PBE+U gives Cs2F6MnTl [R-3m] a volume of 24.0 Å³/atom.

PBE predicts that Hf2N7Zr5 [C2/m] (-1.2% biaxial strain in the (010) plane) has a volume of 11.9 Å³/atom.

HSE06 gives GdO3Y [P3m1] a largest spin moment on one atom of 6.845 μB.

Experiment gives InS (Pnnm) a formation enthalpy of -33 kcal/mol (298 K). PBE+D3(BJ) gives InS [R3m] an energy of formation of -0.61 eV/atom.